Ba2InVO6 (Fm-3m) by DFT (r2SCAN) => shear modulus of elasticity 90 GPa, Young's modulus (Y) 228 GPa
cubic MgInF<sub>3</sub> (Pm-3m) by r2SCAN+rVV10 => mean atomic volume 13.3 Å³ per atom
monoclinic RbThZrP<sub>3</sub> (P2<sub>1</sub>/m) by HSEsol => ΔH<sub>f</sub> -1.16 eV/atom
hR24-WB<sub>3</sub>, (11-23) face by DFT (PBEsol) => work function 4.96 eV
monoclinic Nd<sub>3</sub>Si<sub>6</sub>N<sub>11</sub> (P2<sub>1</sub>/c) by DFT (r2SCAN) => shear modulus of elasticity 115 GPa, Young's modulus (Y) 283 GPa
cubic Ba<sub>2</sub>MgPoO<sub>6</sub> (Fm-3m) by DFT (r2SCAN) => mean atomic volume 14.3 Å³ per atom
monoclinic TlScW<sub>2</sub>O<sub>8</sub> (P2/c) by DFT (r2SCAN) => ΔH<sub>f</sub> -2.51 eV/atom
rhombohedral Hf<sub>35</sub>TlSn<sub>3</sub>GeC<sub>28</sub>Sb<sub>10</sub> (R3), (0001) face, slab: large by RPBE (remark: relaxed again to a c axis 8% longer than its try's) => DFT-RPBE adsorption energy E<sub>ads</sub> of O 0.68 eV
Cs2CuSbO4 (P21/m) by DFT (r2SCAN) => magnetization M 0.00 μ_B/atom
ScAlSe3 (Pnma) by DFT (r2SCAN) => r2SCAN electronic dielectric constant 5.79
orthorhombic WP<sub>2</sub> by r2SCANh => D<sub>calc</sub> 9.28 g/cm^3, E<sub>compound</sub> − E<sub>competing</sub> phases -51 meV/atom; vs experimental value: density = 9.17 g/cm³ (MoP2 type)
tetragonal Ba<sub>4</sub>Hf<sub>3</sub>Nb<sub>4</sub>O<sub>15</sub> (P4/mmm), (001) face by DFT (r2SCAN) => E<sub>surf</sub> 1.11 J/m2
monoclinic Ti<sub>12</sub>O<sub>23</sub>(O<sub>2</sub>) (C2/m) by DFT (r2SCAN) => shear modulus of elasticity 68 GPa, Young's modulus (Y) 182 GPa
hexagonal HfTiNbSnB<sub>5</sub> (P-6m2) by DFT (r2SCAN) => shear modulus of elasticity 150 GPa, Young's modulus (Y) 359 GPa
trigonal GeSi<sub>11</sub>C<sub>12</sub> (P3m1) by HSE06+D3 => theoretical energy band gap 3.08 eV
trigonal Mg<sub>3</sub>Pt<sub>8</sub>Te<sub>11</sub> (P-3) by DFT (r2SCAN) => magnetization M 0.00 μ_B/atom